First-principles data

According to optB88-vdW on rev-vdW-DF2 geometries, an ordered monolayer of the phosphonic acid C18H39O3P (R-PO(OH)2 → RPO3H* + H*, R = octadecyl, H* on a surface anion) on bare tetragonal SrTiO3(001), TiO2-ended (remark: this kind of calculation missed its lab check) has a packing density with the lowest energy per molecule among 2.2, 3.3 and 4.95 of 3.30 molecules/nm². At the r2SCAN+rVV10 level, a shorted FeCAP made of (001)-oriented Pca21 Hf0.5Zr0.5O2 and Mo(110) electrodes (film of 8 cation layers, cation-ordered alloy, lattice-matched bcc Mo, sharp interfaces and one domain, cubic fluorite as the P = 0 reference, first metal plane of the top electrode made of Pt, P up, toward the top interface) (remark: not checked against measurements; an electrode reconstructed) shows a film-center-to-bulk ratio of out-of-plane polarization of 123 %. According to r²SCAN, Si-site Be (BeSi) in α-quartz silica (remark: this charge state isn't settled) has a beryllium displacement from the lattice site in the +2 charge state of 0.92 Å. According to RPBE//rev-vdW-DF2, the reaction MoCp(CO)2(NO)* + O* → MoCp(CO)(NO)* + CO2* on Mo(110) precovered with 4.6 O per nm² (supercell area of 1.75 nm²) (remark: the barrier may be too high, as the path starts above the reactants' lowest state; the clean surface's cell may differ in width; the clean surface's value is doubtful) has a TS energy shift, covered minus clean surface, gas-referenced of 1.05 eV. According to PBE0-D3(BJ)/SMD//B3LYP-D4, the aqueous cleavage of the Zn-O bond of Zn(OH)(H2O)2-OZn(OH)(H2O)2 (a cluster model of an oxide of In, Ga, Zn or Sn, such as IGZO or ITO) by HF2⁻ with NH4⁺ (via initial addition of the incoming ligand to the metal, 1 M etchant as a preformed complex, 3 added explicit waters) (remark: this method missed its lab check; the metal has fewer neighbors than in many solids, so may react far more easily than its film; the metal may hold too few waters; ωB97M-V's barriers on metals are below measured ones; forms with a further bridge, which can be much lower, were left out) has a Gibbs free energy of activation ΔG‡ at 25 °C for the greatest climb from the reactants or any previously reached minimum (whether or not on the path) of 69.0 kJ/mol and a per-bond log10 TST rate (rate in s⁻¹) for 1 M preassociated etchant at T = 25 °C of 0.7. At the r2SCAN ΔSCF on r2SCAN+rVV10 geometries level, a B atom (bonded to 3 Cl, and to Ge of the surface) of intact adsorbed BCl3 on bare (100)-oriented germanium surface with asymmetric dimers in a primitive (2×2) pattern (coverage 0.78 × 10¹⁴ cm⁻²) (remark: not checked against measurements; partly dissociated, with a bond stretched by over 18%; at best metastable, as a reacted form is lower; less sure, as electrons probably drifted into a level that the hole pulls down) shows a B 1s binding energy shift relative to B bonded to 3 Cl in gas-phase BCl3 of -3.83 eV and a screening term in ΔEB(B 1s) relative to B bound to 3 Cl in BCl3(g) of -2.77 eV. According to HSE06 on r2SCAN+rVV10 geometries, antipolar orthorhombic (Pbca) HfO2 with Al on 6.25% of the cation sites, Gd on 6.25% of the cation sites and compensating vacancies on 3.12% of the O sites (stress-free, one quasi-random Hf28Al2Gd2O62 cell) (remark: not checked against measurements; 4f levels left out) has a theoretical energy band gap (counting any defect levels) of 5.74 eV. At the r²SCAN level, a Zn atom (bonded to 4 O; 3.82 Å from the defect) at interstitial H (charge -1; as H on metal; nearest metals Ga at 1.6 Å, Ga at 2.0 Å, Ga at 2.5 Å, Ga at 3.1 Å and Zn at 3.4 Å) in a-Ga-Zn-O (cation ratio Ga:Zn = 2:1) (remark: not checked against measurements; a learned potential made the glass; usually not the lowest form at this charge; without the cell's charged background, about 0.2 eV higher per unit of positive charge; with the core hole its sign may differ) shows an initial-state Zn 1s core-level shift (CLS) from the mean Zn binding energy in the defect-free film of -0.18 eV and a Zn 1s BE shift (initial state only, same atom, defective minus pristine) of -0.08 eV. According to r2SCAN+rVV10//rev-vdW-DF2, SiH2CH3 adsorbed on Ni/Si-terminated NiSi(111) precovered with 1.9 dmap per nm² (1.54 nm² cell, dmap: 1-dimethylamino-2-propoxide) (remark: the same calculation in rev-vdW-DF2 missed its lab check on clean surfaces; the layer has a lower arrangement that the search missed; the clean surface's cell may differ in width) has a change in adsorption energy relative to the clean surface (positive = weaker binding) of 0.10 eV. According to rev-vdW-DF2, NiCl2 on the Si-terminated (111) surface of NiSi2 precovered with 7.8 H/nm² (supercell area of 1.15 nm²) (remark: this method missed its lab check on clean surfaces; the layer rearranges into a higher form than its reference, and a lower one may exist; it may split as it lands) has an adsorbate binding energy (negative = attractive) of -2.49 eV and a change in adsorption energy relative to the clean surface (positive = weaker binding) of 0.69 eV. At the PBEsol + defect scattering theory level, a pair made of C in an interstitial position and an Al vacancy (C_i–V_Al) in TiAl2 (Cmmm, no. 65) (Al vacancy on Wyckoff position 4j, cell setting a < b) (remark: not checked against measurements) shows an isotropic average of the dilute-limit defect resistivity per at.% of 30.6 μΩ cm per at.%. At the LDA on r2SCAN+rVV10 geometries level, a shorted capacitor of wurtzite AlN (0001) between Al(111) electrodes (12 cation planes thick, fcc Al strained to fit the film, abrupt single-domain model) (remark: not checked against measurements; an electrode reconstructed) shows an out-of-plane electric field in the film (negative when opposite to the polarization) of 0.3 MV/cm.